Simulation summary

Task: estimate the DFT-HSE06 result for scandium aluminate [P2₁/m].
Answer: formation energy -3.44 eV/atom

Q: What does DFT-PBEsol give for NaCuAgPS4 [I-4]?
A: The formation energy is -0.48 eV/atom.

Q: What does MS1 give for SrPtGe [P213] (remark: doubtful: it includes the strain energy of another functional's geometry)?
A: The formation energy is -0.94 eV/atom.

Q: What does DFT-r2SCAN give for orthorhombic bismuth metasilicate [Cmc2₁]?
A: The formation energy is -2.02 eV/atom.

Task: estimate the DFT (LDA) result for Pt₃VS₂Se₆ [Pm] (remark: doubtful: it includes the strain energy of another functional's geometry).
Answer: formation energy -0.42 eV/atom

Q: What does DFT-r2SCAN give for GaLa₆Sb₂ [P6̄2m]?
A: The formation energy is -0.85 eV/atom.

Q: What does PBEsol+D3(BJ) give for HgCs₂ClBr₃ [Immm] (remark: doubtful: it includes the strain energy of another functional's geometry)?
A: The formation energy is -1.50 eV/atom.

Q: What does PET-MAD-S 1.6 (machine-learned potential) give for VTaC2 [C2/m]?
A: The formation energy is -0.66 eV/atom.